Calculated properties

Compound & Symmetry & Case & Method & Result \\
\hline
NiBSe$_{3}$ & #12 & - & r2SCAN+rVV10 & elastic shear modulus 25 GPa; Young's modulus E 64 GPa \\
Bi$_{4}$P$_{3}$S & #6 & - & r2SCAN, intrinsic part, bands filled at 300 K & r²SCAN intrinsic SHC for a spin current polarized along its flow direction 234 ħ/e S/cm; r2SCAN SHC 257 ħ/e S/cm \\
ZrAuIn & #189 & - & r2SCAN & net magnetic moment μ 0.0 Bohr magnetons per atom \\
HgFe$_{2}$(AsO$_{4}$)$_{2}$(OH)$_{2}$ & #14 & - & r2SCAN+U & mass per unit volume 5.21 g/cm3; energy relative to the most stable decomposition products 3 meV per atom \\
La$_{3}$CuO$_{6}$ & #10 & - & r2SCAN's bands fitted to HSE06's (with spin-orbit coupling) & band-gap energy of the bands employed, from HSE06 with spin-orbit coupling (SOC) 2.28 eV \\
BaMgGe & #129 & - & r2SCAN & E$_{f}$ -0.6 eV per atom \\
indium tellurate & #150 & - & r2SCAN & total (electronic + ionic) dielectric constant 11 \\
HfCrB$_{4}$ & #65 & - & PBEsol & E$_{f}$ -0.7 eV per atom \\
In$_{6}$WO$_{12}$ & #148 & - & r2SCANh & calculated smallest direct gap 3.64 eV; calculated electronic band gap E$_{g}$ with SOC included 3.63 eV; mass per unit volume 7.63 g/cm3; energy relative to the most stable decomposition products 8 meV per atom \\
lithium metaborate & #122 & - & r2SCAN & mean sound velocity (Debye average) 7.06 km s⁻¹; maximum speed of sound in any direction 11.66 km s⁻¹; minimum sound velocity over all directions 4.80 km s⁻¹; Z$_{ac}$ (polycrystalline) 31.1 MRayl; amorphous limit of the lattice thermal conductivity at room temperature from the Cahill model 1.93 W/(m K) \\
(113) Co$_{3}$Ni$_{8}$ surface & #12 & - & r2SCAN & surface formation energy 2.2 J m⁻² \\
InGeTe & #156 & - & r2SCAN+rVV10 & E$_{f}$ 0.0 eV per atom \\
LaHfPd$_{6}$ & #123 & - & the Boltzmann equation for a metal (r2SCAN, scaled by Ziman's formula, with PBEsol's spin-orbit correction) & ρ$_{ph}$(77 K) from Ziman's formula (r2SCAN, with any SOC correction) 1.71 micro-ohm cm \\
(011) Mg(BrO$_{3}$)$_{2}$·H$_{2}$O surface & #14 & - & r2SCAN & surface formation energy 0.2 J m⁻² \\
Ti2SbP & P63/mmc & - & r2SCAN & second-largest principal plasma energy ħω_p as a fraction of the largest 1; solar absorptance of a flat surface 48 %; daylight transmittance at a film thickness of 10 nm 31 %; −Re(ε)/Im(ε) at a wavelength of 633 nm 0.00; R(633 nm) 46 %; absolute reflectance anisotropy between polarizations at 633 nm 10 points \\
Tb$_{7}$Cu$_{3}$Te$_{12}$ & #1 & - & r2SCAN+rVV10 & B$_{0}$ 42 GPa \\
Y3Cu2Ga9 & Immm & temperature: 300 & PET-OMAD, anharmonic (SCPH), on a structure that the potential relaxed and DFT didn't & lowest static phonon frequency in the supercell at room temperature (SCPH, machine-learned potential) 28 cm-1; lowest static phonon frequency among unit-cell-doubling modes at room temperature from SCPH using a machine-learning interatomic potential 43 cm-1; anharmonicity score σ^A with quantum zero-point fluctuations at room temperature from SCPH using an MLIP 0.25; vibrational free energy F$_{vib}$ at room temperature (SCPH, ML potential) -35.3 meV per atom; onset temperature of phonon stability (SCPH, ML potential) 0.0 K; σ^A (300 K, SCPH, MLIP, no zero-point motion) 0.25 \\
TiNb$_{3}$S$_{6}$ & #182 & - & r2SCAN & B$_{0}$ 97 GPa \\
NbCu$_{2}$ & #191 & pair: Cu Nb & a learned potential & energy cost of the most favorable two-atom site exchange from a machine learning interatomic potential, in cells relaxed by that potential and not by DFT 2.36 eV; lowest alternative site-ordering energy with the crystal as zero, by MLIP on cells optimised with the MLIP and not DFT (smallest cells, or any cell when clearly below zero) 132 meV per atom \\
(20$\bar{2}$3) Zr$_{2}$Fe$_{3}$Si surface & #194 & - & r2SCAN & surface formation energy 2.4 J m⁻² \\
Y3Ge2 & P4/mbm & - & r2SCAN+rVV10 & E$_{f}$ -0.9 eV per atom \\
Pd$_{2}$CuCd & #123 & gap: HSE06, wavelength: 248, period: 100, width: 30, height: 150 & Meep, on PBEsol & wire grid polarizer contrast ratio at 248 nm 20.4 dB; wire-grid transmittance T at λ = 248 nm 43 % \\
Y$_{2}$InSe & #194 & - & r2SCAN & mass per unit volume 5.74 g/cm3; energy relative to the most stable decomposition products 65 meV per atom; E$_{coh}$ per atom 4.56 eV per atom; DOS(E$_{F}$) 0.60 per eV per atom \\
Ag2ICl2 & Immm & - & HSE06+D3 & E$_{f}$ -0.4 eV per atom \\